DFT results

At the HSE06 on r²SCAN geometries level, a Zn atom (neighbours O at 1.85, 1.87 and 2.02 Å; nearest metal Zn at 2.75 Å; 2.18 Å from the defect) at an O vacancy (charge +2; the missing O was bonded to 3 Zn; nearest metals Zn at 2.1 Å, Zn at 2.2 Å, Zn at 2.8 Å, Zn at 2.8 Å and Zn at 3.2 Å) in amorphous In-Zn oxide (In:Zn = 1:2) (remark: such values missed their lab check; a learned potential made the glass; the sign means little, as η is near 1) shows a ⁶⁷Zn NMR quadrupolar coupling parameter C_Q of 45.2 MHz and a quadrupolar asymmetry of 0.94.
At the r2SCAN meta-GGA level, a Zn atom (bonded to 4 O; 3.96 Å from the defect) at an O vacancy (charge 0; the missing O was bonded to 1 Ga and 3 Zn; nearest metals Zn at 1.6 Å, Ga at 1.6 Å, Zn at 2.4 Å, Zn at 2.4 Å and Ga at 3.2 Å) in amorphous ternary oxide containing gallium and zinc in a mole ratio of 1 to 5 (remark: such values missed their lab check; a learned potential made the glass) shows a ⁶⁷Zn NMR quadrupolar coupling parameter C_Q of -13.2 MHz and a quadrupolar asymmetry of 0.52.
According to HSE06 on r²SCAN geometries, a Zn atom (bonded to 4 O; 3.46 Å from the defect) at an O vacancy holding one H (charge +1; as H on metal; the missing O was bonded to 2 In and 2 Zn; nearest metals Zn at 1.8 Å, In at 2.0 Å, In at 2.5 Å, Zn at 2.7 Å and In at 3.5 Å) in amorphous In-Ga-Zn oxide (In:Ga:Zn = 2:1:3) (remark: such values missed their lab check; a learned potential made the glass) has a ⁶⁷Zn NMR quadrupolar coupling parameter C_Q of -16.0 MHz.
At the HSE06 on r²SCAN geometries level, a Zn atom (bonded to 5 O; 3.25 Å from the defect) at interstitial H (charge -1; as a hydroxyl; nearest metals Zn at 2.4 Å, Zn at 2.4 Å, Ga at 2.5 Å, Zn at 2.9 Å and Zn at 3.1 Å) in amorphous ternary oxide containing gallium and zinc in a mole ratio of 1 to 2 (remark: such values missed their lab check; a learned potential made the glass; metals trap two of the electrons, and in HSE06 such forms are almost never as stable as charge +1; includes a lasting rearrangement of the glass) shows a ⁶⁷Zn NMR quadrupolar coupling parameter C_Q of -11.4 MHz.
According to LAK on r²SCAN geometries, a Zn atom (bonded to 4 O; 3.88 Å from the defect) at an O vacancy (charge +2; the missing O was bonded to 1 In and 2 Zn; nearest metals Zn at 1.9 Å, Zn at 2.2 Å, Zn at 2.6 Å, In at 3.0 Å and In at 3.4 Å) in amorphous phase of In-Ga-Zn-O with 1:1:4 cation stoichiometry (remark: such values missed their lab check; a learned potential made the glass) has a ⁶⁷Zn NMR quadrupolar coupling parameter C_Q of -15.5 MHz.
According to HSE06 on r²SCAN geometries, a Zn atom (bonded to 4 O; 1.91 Å from the defect) at an O vacancy (charge +2; the missing O was bonded to 1 Ga and 2 Zn; nearest metals Zn at 1.9 Å, Ga at 2.4 Å, Zn at 2.4 Å, Ga at 2.7 Å and Zn at 2.8 Å) in amorphous ternary oxide containing gallium and zinc in a mole ratio of 1 to 1 (remark: such values missed their lab check; a learned potential made the glass; the sign means little, as η is near 1) has a ⁶⁷Zn NMR quadrupolar coupling parameter C_Q of 15.9 MHz.
At the r2SCAN meta-GGA level, a Zn atom (bonded to 4 O at 1.96 to 2.08 Å) in amorphous phase of In-Ga-Zn-O with 2:3:1 cation stoichiometry (defect-free, quenched sample 6) (remark: such values missed their lab check; a learned potential made the glass) shows a ⁶⁷Zn NMR quadrupolar coupling parameter C_Q of -19.1 MHz and a quadrupolar asymmetry of 0.33.
At the LAK on r²SCAN geometries level, a Zn atom (bonded to 4 O; 3.78 Å from the defect) at interstitial H (charge +1; as a hydroxyl; nearest metals Ga at 2.3 Å, Ga at 2.4 Å, Ga at 2.6 Å, Ga at 3.3 Å and Ga at 3.3 Å) in amorphous Ga-Zn oxide (Ga:Zn = 2:1) (remark: such values missed their lab check; a learned potential made the glass) shows a ⁶⁷Zn NMR quadrupolar coupling parameter C_Q of 44.6 MHz.
According to HSE06 on r²SCAN geometries, a Zn atom (bonded to 4 O; 2.70 Å from the defect) at an O vacancy (charge 0; the missing O was bonded to 4 Zn; nearest metals Zn at 1.6 Å, Zn at 1.8 Å, Zn at 1.8 Å, Zn at 2.2 Å and Zn at 2.7 Å) in amorphous ternary oxide containing indium and zinc in a mole ratio of 1 to 5 (remark: such values missed their lab check; a learned potential made the glass; it may ionize in a larger cell) has a ⁶⁷Zn NMR quadrupolar coupling parameter C_Q of 8.3 MHz.
At the r2SCAN meta-GGA level, a Zn atom (bonded to 4 O; 3.84 Å from the defect) at an O vacancy with one H 3.6 Å away (charge -1; as H on metal; the missing O was bonded to 1 In and 3 Zn; the metals nearest to the vacant site are In at 2.0 Å, Zn at 2.1 Å, In at 2.4 Å, In at 2.6 Å and Zn at 3.1 Å) in amorphous ternary oxide containing indium and zinc in a mole ratio of 1 to 1 (remark: such values missed their lab check; a learned potential made the glass; it may ionize in a larger cell; metals trap two of the electrons, and in HSE06 such forms are almost never as stable as charge +1) shows a ⁶⁷Zn NMR quadrupolar coupling parameter C_Q of 19.1 MHz and a quadrupolar asymmetry of 0.20.